Computed values

## monoclinic hafnia (#14), Ti_Hf-C_O, charge +2, on the O site with 3 Hf at 2.04 to 2.14 Å, atom: O with 1 C at 1.50 Å, 2 Hf at 2.18 to 2.19 Å and 1 Ti at 2.32 Å, 1.5 Å from the defect
PBEsol ΔSCF on r²SCAN geometries results
remark: such values missed their lab check
O 1s core-level shift relative to the same site in the perfect crystal: 1.79 eV
O 1s core-level shift with respect to the site-averaged pristine bulk value: 1.56 eV

## (0001)-oriented hexagonal La₂O₃ with a hydroxylated surface carrying 10.0 OH sites per nm², O atom (in C3H8AlO2; bonded to C and Al; accepting 2 H bonds from O) of the adsorbed product of the step O-AlMe(OiPr)* + H2O → O-Al(OH)(OiPr)* + CH4 (earlier: AlMe2(OiPr) monomer binds at O-H and loses Me as CH4), 0.83 nm⁻² coverage
r²SCAN ΔSCF on r²SCAN+rVV10 geometries results
remark: not checked against measurements; one of several forms of this termination; the surface is metastable, as it has a lower form; the product may have lower forms; a little less sure, as it converged slowly
O 1s binding energy shift relative to O bonded to C and Al in gas-phase AlMe2(OiPr): -1.63 eV
final-state (screening) part of the O 1s shift (relative to O bonded to C and Al in gaseous AlMe2(OiPr)): -1.06 eV